Simulation summary

| compound | space group | functional | V_zz(Ta) [×10²¹ V/m²] | EFG asymmetry (Ta) | magnitude of e²qQ/h at the Ta site [MHz] | highest nuclear quadrupole resonance frequency of tantalum [MHz] |
|---|---|---|---|---|---|---|
| Y5Ta2O12 | C2/m | r²SCAN | -19.2 | 0.18 | 1472 | 314 |